DFT results

alpha-SnO (P4/nmm) by WC => D(E) averaged from about 0.2 eV below to about 0.2 eV above EF 0.055 states/eV per atom
Sr₂ZrSnO₆ (Fm-3m, no. 225) by DFT-HSE06 => calculated Eg 6.18 eV